First-principles data

formula & space group & case & theory & band gap by G0W0 from HSE06 [eV] & least direct gap within one spin by G0W0 from HSE06 [eV] & splitting of the conduction edge between the spins by G0W0 from HSE06 [eV] & splitting of the valence edge between the spins by G0W0 from HSE06 [eV] & lab value \\
\hline
Fe2GeO4 & Fd-3m & start: HSE06 & G0W0@HSE06 & 2.55 & 2.57 & 0.00 & 0.00 & optical gap = 2.3 eV (spinel, single crystal, approximate, optical absorption edge) \\
monoclinic VTi2O4 & C2/c, No. 15 & start: HSE06 & G0W0@HSE06 & 2.18 & 2.25 & 0.00 & 0.00 & - \\
ScV2O6 & Cm & start: HSE06 & G0W0@HSE06 & 2.48 & 2.49 & 0.00 & 0.00 & - \\
triclinic SnAgF6 & P-1, No. 2 & start: HSE06 & G0W0@HSE06 & 5.24 & 5.31 & 2.33 & 0.09 & - \\
TiV2O4 & Imma & start: HSE06 & G0W0@HSE06 & 2.01 & 2.01 & 0.09 & 0.09 & - \\
orthorhombic CuSr2F6 & Cmce, No. 64 & start: HSE06 & G0W0@HSE06 & 6.68 & 6.68 & 1.55 & 0.44 & - \\
h-Fe3O4 & Cmcm, No. 63 & start: HSE06 & G0W0@HSE06 & 1.33 & 1.51 & 0.00 & 0.00 & - \\